Relaxed structures from a DFT study of these cases:
- an O dangling bond (backed by one Si) with added H near the interface of SiO2 on 3C-SiC(001)
- an O dangling bond (backed by one Si) near the interface of SiO2 on 3C-SiC(001)

They can include metastable forms and reference structures, such as a clean host or a free molecule. Learned potentials proposed many of the starting structures, and made any amorphous part.

A periodic cell (C78H5O73Si115, charge +1), relaxed in r2SCAN:
271
Lattice="11.1075 0 0 0 11.1075 0 -0.1106 0.0159 25.7535" pbc="T T T"
O 9.496 7.978 0.013
Si 0.594 4.351 0.526
Si 7.936 4.878 0.549
Si 3.521 5.67 0.53
Si 5.815 7.906 0.564
Si 8.653 9.246 0.6
Si 2.756 1.542 0.684
Si 1.509 8.84 0.697
Si 11.017 0.1 0.827
Si 6.686 0.983 0.753
Si 9.407 2.423 0.821
Si 5.191 3.347 0.829
Si 10.265 6.83 0.83
Si 4.226 10.266 0.88
C 2.095 5.027 1.591
C 4.645 6.82 1.589
C 7.23 8.555 1.648
C 6.509 4.284 1.726
C 1.299 0.927 1.762
C 8.068 1.659 1.843
C 3.86 2.509 1.828
C 10.663 3.406 1.78
C 8.955 5.919 1.763
C 0.443 7.738 1.788
C 2.895 9.412 1.822
C 9.744 10.248 1.783
C 5.526 0.022 1.87
Si 2.95 3.812 2.817
Si 5.566 5.568 2.763
Si 1.298 6.385 2.784
Si 8.065 7.237 2.793
Si 3.786 8.076 2.801
Si 8.907 0.39 2.905
Si 0.443 2.173 2.873
Si 7.28 2.997 2.896
Si 9.812 4.676 2.883
Si 10.639 8.979 2.885
Si 6.406 9.816 2.852
Si 2.099 10.713 2.906
Si 4.687 1.275 2.955
C 10.239 1.28 3.937
C 4.259 4.706 3.872
C 0.005 5.553 3.915
C 6.798 6.418 3.907
C 2.55 7.221 3.912
C 9.35 8.094 3.918
C 5.093 8.94 3.9
C 3.386 0.426 3.997
C 5.977 2.154 3.982
C 1.7 3.005 3.968
C 8.544 3.842 3.981
C 0.811 9.844 3.96
C 7.654 10.646 3.985
Si 5.102 3.438 5.025
Si 0.843 4.282 5.04
Si 7.665 5.137 5.026
Si 3.408 5.966 5.008
Si 10.233 6.827 5.011
Si 5.948 7.682 5.017
Si 1.685 8.529 5.012
Si 8.515 9.371 5.046
Si 4.249 10.228 5.033
Si 11.078 0.009 5.051
Si 6.815 0.846 5.057
Si 2.539 1.719 5.064
Si 9.392 2.556 5.05
C 1.253 0.862 6.14
C 8.105 1.699 6.127
C 3.827 2.576 6.13
C 10.669 3.422 6.135
C 6.383 4.287 6.113
C 2.125 5.131 6.118
C 8.952 5.983 6.117
C 4.671 6.832 6.109
C 0.403 7.685 6.101
C 7.23 8.526 6.128
C 2.96 9.385 6.115
C 9.801 10.241 6.12
C 5.526 11.094 6.13
Si 8.955 0.415 7.211
Si 4.677 1.281 7.215
Si 0.406 2.14 7.234
Si 7.243 2.993 7.198
Si 2.968 3.852 7.218
Si 9.804 4.703 7.219
Si 5.525 5.559 7.204
Si 1.26 6.412 7.203
Si 8.098 7.258 7.221
Si 3.812 8.11 7.207
Si 10.664 8.967 7.205
Si 6.387 9.815 7.22
Si 2.105 10.678 7.217
C 3.382 0.433 8.311
C 10.227 1.267 8.307
C 5.972 2.138 8.288
C 1.688 3.005 8.32
C 8.519 3.835 8.3
C 4.245 4.711 8.296
C -0.016 5.566 8.308
C 6.804 6.398 8.298
C 2.522 7.276 8.298
C 9.396 8.121 8.305
C 5.092 8.967 8.303
C 0.821 9.824 8.306
C 7.686 10.669 8.3
Si 6.84 0.854 9.37
Si 2.535 1.725 9.41
Si 9.373 2.543 9.389
Si 5.112 3.425 9.369
Si 0.83 4.287 9.409
Si 7.656 5.114 9.383
Si 3.37 5.994 9.376
Si 10.249 6.851 9.408
Si 5.951 7.681 9.381
Si 1.666 8.552 9.406
Si 8.554 9.401 9.403
Si 4.235 10.254 9.391
Si -0.037 11.096 9.411
C 5.552 0.011 10.426
C 8.952 5.971 10.439
C 7.269 8.523 10.441
C 1.223 0.862 10.489
C 8.118 1.678 10.499
C 3.845 2.604 10.472
C 10.646 3.399 10.473
C 6.376 4.249 10.487
C 2.099 5.18 10.498
C 4.638 6.837 10.46
C 0.41 7.728 10.548
C 2.928 9.408 10.5
C 9.819 10.25 10.559
Si 4.719 1.297 11.509
Si 9.774 4.682 11.514
Si 5.495 5.561 11.533
Si 8.117 7.234 11.531
Si 6.41 9.818 11.468
Si 0.385 2.139 11.592
Si 7.256 2.944 11.572
Si 2.977 3.911 11.553
Si 1.242 6.446 11.648
Si 3.789 8.112 11.564
Si 2.08 10.722 11.579
Si 8.964 0.423 11.666
Si 10.669 8.986 11.704
C 3.426 0.476 12.545
C 6.794 6.404 12.55
C 5.124 8.989 12.512
C 1.724 3.006 12.572
C 8.495 3.843 12.627
C 11.023 5.528 12.607
C 7.649 10.605 12.638
C 6.003 2.085 12.7
C 4.222 4.765 12.713
C 9.38 8.031 12.745
C 2.515 7.298 12.837
C 0.824 9.934 12.834
C 10.202 1.328 12.856
Si 4.271 10.274 13.526
Si 2.697 1.813 13.616
Si 0.814 4.245 13.6
Si 7.514 5.072 13.628
Si 6.012 7.744 13.555
Si 6.656 0.612 13.737
Si 5.108 3.427 13.675
Si 9.452 2.805 13.846
Si 9.987 6.547 13.781
Si 8.391 9.266 13.755
Si 3.618 6.16 13.911
Si 1.875 8.784 13.869
Si 0.22 0.281 13.992
O 6.306 4.275 14.45
O 4.907 7.014 14.447
O 5.356 11.021 14.441
O 1.58 1.061 14.509
O 3.881 2.621 14.455
O 10.78 3.501 14.47
H 1.755 4.851 14.497
O 8.665 5.841 14.473
O 7.126 8.491 14.476
O 3.203 9.527 14.454
H 9.25 9.777 14.814
O 7.562 0.621 15.079
O 10.897 6.589 15.12
O 8.583 2.824 15.246
O 1.124 8.675 15.303
O 3.137 5.84 15.444
O 10.694 0.116 15.522
Si 7.891 1.715 16.196
Si 0.405 7.582 16.208
Si 2.576 5.723 16.937
Si 10.555 0.847 16.959
O 6.536 2.119 16.973
O 1.905 4.26 17.001
H 5.534 9.655 17.016
O 0.237 2.241 17.051
O 10.362 8.255 17.09
O 8.981 1.125 17.232
O 1.417 6.824 17.203
Si 0.992 3.343 17.938
O 5.607 9.55 17.968
O 5.583 4.255 18.093
O 3.65 5.946 18.119
O 6.094 6.902 18.162
O 8.077 8.573 18.156
O -0.042 11.047 18.247
Si 5.938 2.705 18.355
Si 9.527 7.957 18.424
Si 6.537 8.395 18.601
Si 5.148 5.699 18.665
O -0.043 4.249 18.791
O 9.436 6.387 18.788
O 4.602 1.879 18.865
O 1.979 2.552 18.933
O 7.166 2.649 19.409
O 10.269 8.864 19.597
Si 10.367 10.465 19.555
Si 10.157 5.239 19.684
Si 3.266 2.116 19.766
O 8.954 0.026 19.862
O 6.492 8.589 20.22
O 5.279 5.697 20.277
O 9.052 4.303 20.424
O 2.637 0.886 20.676
Si 7.866 3.239 20.742
O -0.06 6.123 20.711
O 3.688 3.233 20.829
O 1.964 8.091 20.838
O 6.533 0.033 20.93
O 2.435 5.523 20.963
O 0.127 10.981 21.029
O 4.291 9.585 21.135
Si 8.093 0.374 21.19
Si 1.329 6.644 21.327
Si 5.896 9.663 21.27
O 8.397 1.919 21.547
O 6.729 3.917 21.641
Si 5.775 5.21 21.737
Si 1.625 0.433 21.828
Si 3.14 4.365 21.83
Si 2.987 8.932 21.813
H 10.587 10.772 21.753
O 8.729 10.478 22.354
O 6.596 6.338 22.497
O 2.132 10.17 22.459
O 4.449 4.884 22.6
O 2.046 3.81 22.849
O 6.4 9.434 22.802
O 1.088 1.466 22.942
O 1.133 6.778 22.938
O 3.441 7.939 22.999
O 8.364 7.863 23.34
Si 7.937 9.424 23.368
Si 1.471 2.775 23.914
Si 7.266 6.772 23.884
Si 2.318 7.235 23.948
O 7.808 5.592 24.819
O 2.862 6.017 24.794
O 0.388 3.513 24.85
O 6.157 7.376 24.875
O 8.181 9.918 24.881
O 2.526 2.38 25.042
O 1.897 8.263 25.063
H 7.034 0.213 25.401
O 3.361 0.268 25.74
O 10.081 1.255 25.736
O 5.791 2.207 25.71
O 8.536 3.544 25.698
O 4.369 4.497 25.718
O 10.916 5.739 25.691
O 4.855 9.186 25.735
O 0.546 10.078 25.736

A periodic cell (C78H5O73Si115, net moment 1 μB), relaxed in r2SCAN:
271
Lattice="11.1075 0 0 0 11.1075 0 -0.1106 0.0159 25.7535" pbc="T T T"
O 4.945 9.199 0.002
Si 0.578 4.39 0.504
Si 3.519 5.707 0.49
Si 7.903 4.876 0.557
Si 5.78 7.94 0.613
Si 8.618 9.247 0.615
Si 2.725 1.56 0.671
Si 10.995 0.11 0.815
Si 6.673 1.009 0.758
Si 9.395 2.438 0.826
Si 5.167 3.361 0.824
Si 10.239 6.856 0.829
Si 1.489 8.876 0.758
Si 4.199 10.295 0.896
C 2.081 5.066 1.55
C 4.618 6.84 1.597
C 6.483 4.295 1.724
C 7.207 8.572 1.669
C 1.273 0.942 1.753
C 8.053 1.683 1.844
C 3.833 2.527 1.814
C 10.653 3.43 1.759
C 8.928 5.934 1.751
C 0.407 7.762 1.799
C 9.716 10.266 1.772
C 5.512 0.047 1.868
C 2.878 9.449 1.857
Si 2.929 3.839 2.795
Si 5.541 5.585 2.763
Si 1.277 6.407 2.776
Si 8.041 7.249 2.798
Si 3.762 8.098 2.812
Si 8.888 0.408 2.904
Si 0.424 2.193 2.862
Si 7.258 3.015 2.899
Si 9.794 4.695 2.873
Si 10.608 9 2.891
Si 6.385 9.84 2.861
Si 2.075 10.744 2.919
Si 4.665 1.3 2.951
C 10.221 1.299 3.929
C 4.235 4.722 3.864
C -0.014 5.569 3.905
C 6.776 6.431 3.907
C 2.525 7.238 3.911
C 9.325 8.109 3.919
C 5.074 8.959 3.903
C 3.368 0.453 3.999
C 5.955 2.173 3.979
C 1.682 3.028 3.951
C 8.527 3.859 3.974
C 0.785 9.865 3.962
C 7.636 10.666 3.986
Si 9.374 2.573 5.047
Si 5.08 3.456 5.024
Si 0.823 4.298 5.034
Si 7.646 5.153 5.026
Si 3.385 5.982 5.007
Si 10.213 6.842 5.009
Si 5.928 7.698 5.02
Si 1.662 8.546 5.013
Si 8.494 9.387 5.049
Si 4.228 10.247 5.035
Si 11.055 0.03 5.052
Si 6.794 0.865 5.058
Si 2.52 1.744 5.063
C 1.234 0.88 6.135
C 8.087 1.716 6.123
C 3.807 2.595 6.127
C 10.651 3.437 6.128
C 6.363 4.302 6.108
C 2.104 5.144 6.113
C 8.935 5.997 6.112
C 4.65 6.845 6.104
C 0.382 7.7 6.098
C 7.211 8.541 6.126
C 2.939 9.402 6.11
C 9.781 10.258 6.118
C 5.507 11.11 6.126
Si 8.936 0.43 7.208
Si 4.657 1.296 7.21
Si 0.387 2.155 7.229
Si 7.223 3.007 7.191
Si 2.947 3.867 7.214
Si 9.786 4.716 7.213
Si 5.506 5.573 7.198
Si 1.241 6.425 7.197
Si 8.081 7.271 7.215
Si 3.791 8.124 7.2
Si 10.643 8.981 7.2
Si 6.367 9.829 7.215
Si 2.085 10.693 7.211
C 3.364 0.445 8.306
C 10.21 1.279 8.304
C 5.953 2.15 8.282
C 1.669 3.016 8.317
C 8.502 3.846 8.293
C 4.226 4.724 8.291
C -0.035 5.577 8.303
C 6.787 6.41 8.291
C 2.502 7.288 8.293
C 9.378 8.131 8.302
C 5.073 8.978 8.296
C 0.803 9.837 8.302
C 7.668 10.681 8.296
Si 6.821 0.865 9.361
Si 2.515 1.735 9.403
Si 9.356 2.555 9.382
Si 5.094 3.436 9.359
Si 0.812 4.299 9.402
Si 7.639 5.125 9.372
Si 3.35 6.006 9.367
Si 10.231 6.861 9.402
Si 5.934 7.692 9.37
Si 1.647 8.562 9.399
Si 8.537 9.411 9.396
Si 4.217 10.264 9.382
Si 11.052 11.106 9.406
C 5.534 0.021 10.417
C 8.933 5.979 10.435
C 4.623 6.845 10.449
C 7.251 8.532 10.433
C 1.206 0.869 10.488
C 8.101 1.686 10.492
C 3.826 2.614 10.464
C 10.628 3.411 10.469
C 6.363 4.256 10.476
C 2.081 5.19 10.493
C 0.393 7.735 10.545
C 2.912 9.414 10.493
C 9.803 10.255 10.556
Si 4.7 1.306 11.497
Si 2.959 3.92 11.541
Si 9.754 4.691 11.51
Si 5.483 5.567 11.513
Si 8.097 7.242 11.522
Si 6.392 9.827 11.455
Si 0.369 2.152 11.585
Si 7.239 2.95 11.561
Si 1.225 6.452 11.643
Si 3.775 8.117 11.552
Si 2.066 10.722 11.572
Si 8.948 0.429 11.655
Si 10.65 8.987 11.7
C 3.407 0.488 12.534
C 6.772 6.412 12.542
C 5.107 9 12.5
C 1.706 3.023 12.572
C 8.475 3.845 12.626
C 11 5.54 12.606
C 7.633 10.609 12.629
C 5.988 2.09 12.691
C 4.218 4.763 12.69
C 9.357 8.036 12.741
C 10.19 1.333 12.842
C 2.511 7.289 12.832
C 0.815 9.918 12.836
Si 5.992 7.757 13.54
Si 4.254 10.287 13.51
Si 2.678 1.822 13.604
Si 0.785 4.257 13.597
Si 7.488 5.076 13.616
Si 6.636 0.615 13.72
Si 5.093 3.428 13.66
Si 8.369 9.268 13.748
Si 9.434 2.801 13.838
Si 9.954 6.554 13.777
Si 3.631 6.143 13.883
Si 1.881 8.766 13.868
Si 0.214 0.272 13.951
O 3.867 2.625 14.444
O 6.285 4.277 14.448
O 4.886 7.035 14.439
O 3.19 9.546 14.444
O 5.335 11.033 14.43
O 1.56 1.067 14.495
O 10.752 3.51 14.466
H 1.694 4.878 14.517
O 8.629 5.845 14.471
O 7.098 8.5 14.474
H 9.215 9.753 14.826
O 7.533 0.593 15.073
O 10.832 6.583 15.137
O 8.57 2.791 15.25
O 1.21 8.566 15.333
O 3.227 5.711 15.413
O 10.681 0.049 15.458
Si 7.912 1.658 16.192
Si 0.468 7.478 16.222
Si 10.567 0.753 16.905
Si 2.677 5.557 16.899
H 5.898 9.62 16.931
O 0.204 2.185 16.965
O 2.136 4.038 16.973
O 6.591 2.027 17.056
O 1.456 6.594 17.15
O 8.998 1.044 17.207
O 10.525 8.194 17.192
Si 1.176 3.1 17.843
O 5.919 9.568 17.891
O 5.805 4.248 18.053
O 3.746 5.832 18.092
O -0.015 10.926 18.125
O 6.136 6.903 18.18
Si 6.079 2.706 18.414
O 8.257 8.388 18.372
O 2.119 2.046 18.636
Si 5.25 5.646 18.643
Si 9.767 7.912 18.57
Si 6.674 8.356 18.637
O 0.316 4.096 18.809
O 9.785 6.314 18.904
O 4.78 2.002 19.112
O 7.37 2.654 19.449
Si 10.634 10.5 19.606
Si 3.276 2.177 19.741
Si 10.565 5.131 19.683
O 10.474 8.879 19.696
O 9.139 0.015 19.873
O 6.462 8.585 20.239
O 3.157 3.669 20.325
O 5.441 5.541 20.251
O 9.46 4.147 20.416
O 0.452 0.086 20.731
Si 8.132 3.311 20.677
O 0.368 5.941 20.736
O 6.655 0.023 20.864
O 2.025 8.245 20.867
O 2.865 1.193 20.965
O 4.295 9.741 21.107
Si 8.226 0.178 21.151
Si 5.89 9.705 21.25
O 2.882 5.911 21.435
Si 1.531 6.792 21.448
O 8.533 1.86 21.606
O 7.172 4.065 21.678
Si 5.881 5.055 21.719
Si 1.595 0.567 21.781
Si 3.184 4.375 21.773
Si 3.001 9.128 21.86
O 4.673 4.218 22.377
O 8.713 10.405 22.408
H 8.789 2.001 22.534
O 2.153 10.348 22.494
O 6.301 6.289 22.615
O 2.1 3.823 22.799
O 6.342 9.48 22.792
O 0.966 1.569 22.912
O 1.128 7.015 23.005
O 3.469 8.161 23.065
O 8.224 7.796 23.301
Si 7.862 9.371 23.389
Si 1.46 2.817 23.875
Si 7.134 6.737 23.912
Si 2.385 7.366 23.982
O 2.978 6.08 24.701
O 0.387 3.594 24.797
O 7.712 5.55 24.805
O 6.11 7.401 24.927
O 8.095 9.878 24.888
O 2.484 2.388 25.021
O 1.992 8.26 25.203
H 7.055 0.269 25.396
O 3.338 0.285 25.737
O 10.059 1.272 25.716
O 5.775 2.227 25.7
O 8.522 3.55 25.682
O 4.353 4.508 25.699
O 10.888 5.776 25.676
O 9.352 8.006 25.749
O 0.526 10.078 25.733

A periodic cell (C78H5O73Si115, net moment 1 μB), relaxed in r2SCAN:
271
Lattice="11.1075 0 0 0 11.1075 0 -0.1106 0.0159 25.7535" pbc="T T T"
O 9.475 7.982 0.01
O 4.952 9.191 0.013
Si 0.578 4.363 0.496
Si 3.505 5.699 0.482
Si 7.901 4.88 0.55
Si 5.777 7.917 0.595
Si 8.616 9.238 0.596
Si 2.725 1.558 0.67
Si 10.997 0.095 0.814
Si 6.673 0.994 0.752
Si 9.392 2.429 0.816
Si 5.166 3.353 0.825
Si 10.242 6.84 0.829
Si 1.498 8.854 0.75
Si 4.199 10.285 0.895
C 2.078 5.05 1.561
C 4.61 6.83 1.602
C 6.481 4.288 1.732
C 7.206 8.554 1.665
C 1.274 0.931 1.76
C 8.051 1.671 1.847
C 3.834 2.517 1.825
C 10.65 3.416 1.768
C 8.93 5.925 1.762
C 0.412 7.747 1.805
C 9.716 10.251 1.776
C 5.51 0.036 1.875
C 2.879 9.438 1.863
Si 2.928 3.829 2.797
Si 5.536 5.576 2.761
Si 1.278 6.391 2.776
Si 8.04 7.239 2.795
Si 3.762 8.085 2.811
Si 8.887 0.396 2.899
Si 0.422 2.181 2.861
Si 7.258 3.005 2.895
Si 9.794 4.682 2.872
Si 10.608 8.988 2.887
Si 6.385 9.824 2.855
Si 2.075 10.733 2.918
Si 4.665 1.288 2.953
C 10.219 1.287 3.933
C 4.234 4.712 3.87
C -0.016 5.556 3.91
C 6.774 6.42 3.909
C 2.524 7.227 3.916
C 9.324 8.098 3.923
C 5.074 8.948 3.907
C 3.367 0.442 4.004
C 5.956 2.162 3.983
C 1.68 3.016 3.957
C 8.526 3.848 3.978
C 0.784 9.854 3.964
C 7.635 10.654 3.986
Si 11.054 0.018 5.048
Si 9.372 2.561 5.044
Si 5.079 3.445 5.021
Si 0.821 4.287 5.032
Si 7.644 5.141 5.021
Si 3.384 5.971 5.005
Si 10.212 6.831 5.005
Si 5.927 7.687 5.016
Si 1.66 8.535 5.008
Si 8.492 9.377 5.045
Si 4.227 10.236 5.032
Si 6.794 0.852 5.053
Si 2.519 1.732 5.06
C 1.232 0.87 6.137
C 8.085 1.704 6.124
C 3.806 2.584 6.13
C 10.649 3.426 6.131
C 6.362 4.291 6.11
C 2.102 5.133 6.116
C 8.932 5.986 6.114
C 4.649 6.835 6.107
C 0.38 7.689 6.099
C 7.21 8.53 6.128
C 2.938 9.39 6.112
C 9.779 10.246 6.119
C 5.506 11.099 6.129
Si 8.934 0.419 7.207
Si 4.655 1.285 7.211
Si 0.385 2.143 7.229
Si 7.222 2.997 7.192
Si 2.946 3.856 7.215
Si 9.784 4.705 7.213
Si 5.504 5.562 7.199
Si 1.238 6.415 7.198
Si 8.079 7.261 7.216
Si 3.789 8.114 7.202
Si 10.643 8.971 7.2
Si 6.366 9.819 7.217
Si 2.084 10.682 7.211
C 3.361 0.435 8.306
C 10.207 1.268 8.302
C 5.952 2.14 8.282
C 1.667 3.006 8.317
C 8.499 3.837 8.293
C 4.224 4.714 8.291
C -0.037 5.566 8.303
C 6.784 6.4 8.292
C 2.5 7.277 8.292
C 9.377 8.122 8.301
C 5.07 8.969 8.298
C 0.801 9.827 8.301
C 7.666 10.671 8.296
Si 6.82 0.855 9.364
Si 2.514 1.725 9.406
Si 9.353 2.544 9.383
Si 5.092 3.426 9.362
Si 0.809 4.288 9.404
Si 7.636 5.114 9.375
Si 3.35 5.995 9.369
Si 10.229 6.85 9.403
Si 5.931 7.682 9.373
Si 1.645 8.553 9.4
Si 8.535 9.402 9.397
Si 4.214 10.254 9.386
Si 11.051 11.097 9.407
C 5.532 0.012 10.416
C 8.93 5.97 10.431
C 4.619 6.836 10.45
C 7.249 8.523 10.431
C 1.203 0.859 10.486
C 8.099 1.677 10.491
C 3.825 2.603 10.463
C 10.626 3.398 10.465
C 6.359 4.247 10.476
C 2.08 5.179 10.49
C 0.391 7.726 10.541
C 2.909 9.403 10.494
C 9.801 10.247 10.552
Si 4.699 1.297 11.501
Si 2.958 3.91 11.544
Si 9.752 4.679 11.508
Si 5.478 5.558 11.52
Si 8.096 7.233 11.522
Si 6.391 9.818 11.458
Si 0.364 2.14 11.589
Si 7.237 2.942 11.564
Si 1.223 6.443 11.642
Si 3.77 8.106 11.558
Si 2.061 10.713 11.577
Si 8.946 0.422 11.658
Si 10.65 8.98 11.699
C 3.404 0.477 12.531
C 6.773 6.402 12.538
C 5.105 8.991 12.496
C 1.704 3.012 12.566
C 8.475 3.836 12.623
C 10.998 5.528 12.591
C 7.63 10.602 12.626
C 5.985 2.082 12.688
C 4.211 4.756 12.693
C 9.356 8.029 12.733
C 10.186 1.324 12.841
C 2.504 7.281 12.83
C 0.809 9.913 12.833
Si 5.99 7.746 13.541
Si 4.253 10.278 13.511
Si 2.675 1.812 13.606
Si 0.787 4.251 13.594
Si 7.492 5.068 13.619
Si 6.64 0.61 13.728
Si 5.091 3.421 13.665
Si 8.369 9.263 13.749
Si 9.428 2.792 13.85
Si 9.962 6.546 13.77
Si 3.616 6.135 13.902
Si 1.868 8.759 13.874
Si 0.202 0.264 13.972
O 3.864 2.615 14.438
O 6.285 4.272 14.438
O 4.883 7.023 14.431
O 3.186 9.533 14.434
O 5.336 11.025 14.422
O 1.557 1.055 14.488
O 10.753 3.504 14.456
H 1.714 4.875 14.492
O 8.638 5.842 14.46
O 7.1 8.491 14.464
H 9.223 9.758 14.815
O 7.543 0.602 15.064
O 10.874 6.572 15.096
O 8.561 2.792 15.246
O 1.186 8.581 15.327
O 3.201 5.731 15.425
O 10.669 0.052 15.468
Si 7.895 1.665 16.209
Si 0.443 7.486 16.219
Si 10.556 0.747 16.937
Si 2.646 5.57 16.925
O 6.56 2.042 17.026
O 0.193 2.18 16.964
O 2.094 4.055 16.957
H 5.866 9.595 16.978
O 1.432 6.621 17.149
O 10.447 8.182 17.127
O 8.983 1.042 17.208
Si 1.152 3.108 17.855
O 5.889 9.548 17.936
O 5.686 4.247 17.973
O 3.697 5.868 18.115
O -0.025 10.91 18.137
O 6.106 6.89 18.194
Si 6.055 2.735 18.402
O 8.233 8.367 18.364
Si 9.742 7.883 18.545
O 2.114 2.056 18.619
Si 5.212 5.634 18.647
Si 6.659 8.335 18.673
O 0.293 4.11 18.802
O 9.774 6.288 18.846
O 4.764 1.993 19.09
O 7.341 2.77 19.383
O 10.518 8.81 19.646
Si 10.611 10.443 19.619
Si 3.27 2.157 19.734
Si 10.503 5.114 19.693
O 9.113 10.985 19.873
O 5.414 5.488 20.246
O 3.15 3.642 20.339
O 6.469 8.548 20.272
O 9.399 4.171 20.414
Si 8.14 3.196 20.724
O 0.316 5.957 20.727
O 0.456 11.105 20.746
O 2.849 1.156 20.941
H 0.303 2.629 20.855
O 2.029 8.226 20.866
O 6.67 11.116 20.875
O 4.315 9.712 21.104
Si 8.255 0.27 21.173
Si 5.918 9.712 21.256
O 2.832 5.886 21.434
Si 1.493 6.784 21.434
O 8.562 1.831 21.491
O 7.14 3.997 21.681
Si 5.89 4.998 21.71
Si 1.594 0.519 21.777
Si 3.168 4.361 21.777
Si 3.023 9.1 21.848
O 4.645 4.233 22.403
O 8.715 10.392 22.402
O 2.184 10.315 22.501
O 6.316 6.251 22.596
O 2.084 3.803 22.811
O 6.333 9.464 22.812
O 1.016 1.495 22.963
O 1.107 7.019 23.004
O 3.476 8.124 23.062
O 8.217 7.798 23.328
Si 7.871 9.387 23.362
Si 1.456 2.783 23.872
Si 7.122 6.73 23.888
Si 2.376 7.347 23.963
O 2.939 6.052 24.706
O 0.384 3.556 24.816
O 7.725 5.577 24.826
O 6.066 7.348 24.919
O 8.088 9.866 24.893
O 2.489 2.408 25.047
O 2.018 8.237 25.212
H 7.05 0.234 25.406
O 3.335 0.279 25.748
O 10.062 1.258 25.737
O 5.772 2.215 25.714
O 8.515 3.551 25.703
O 4.353 4.506 25.716
O 10.892 5.756 25.689
O 0.533 10.059 25.747
